Simulation summary

We ran PBEsol on ordered Sn0.125Ge0.875S0.25Se0.5Te0.25 in I4mm, #107 and found that its heat of formation is -0.20 eV/atom.
We ran HSE06 on the MgPb2S3(11-20) surface in P-3m1, #164 (12.0 Å thin film) (remark: doubtful: the cells may differ in a second way, such as a distortion that only some of them made, so their differences needn't come from the stated change) and found that its VBM depth below vacuum is 5.38 eV.
We ran PBEsol on a neutral Cu-on-Co antisite defect (CuCo) in Ru2CoCu in P-6m2, #187 (36 atoms per supercell) (remark: doubtful) and found that its total magnetization of the cell is 7.062 Bohr magnetons.
We ran PBEsol on Fe12CoNiPt2 in I4/mmm, #139 and found that its electronic DOS in a window of about ±0.4 eV centered on the Fermi energy is 0.917 states/eV per atom, its degree of spin polarisation around EF is -45.57 %, its largest on-site spin moment is 2.691 Bohr magnetons and its ΔH_mix relative to Fe6CoPt (P4/mmm) and Fe6NiPt (P4/mmm) is 2.323 meV/atom.
We ran HISS on the CuPtSb(0 0 1) surface in Cmce, #64 (9.7 Å thin film) and found that its computed band-gap energy is 0.00 eV.
We ran HSE06 on the NbRh(1 0 1) surface in P4/mmm, #123 (4.6 Å thin film) (remark: doubtful: the cells may differ in a second way, such as a distortion that only some of them made, so their differences needn't come from the stated change) and found that its workfunction is 4.58 eV.
When BaNb5O8 in P4/m is calculated with PBEsol, the electronic DOS in a window of about ±0.4 eV centered on the Fermi energy is 0.202 states/eV per atom.
We ran BLYP on MgHfZrPd in P4mm (remark: doubtful: it includes the strain energy of another functional's geometry) and found that its heat of formation is -0.43 eV/atom.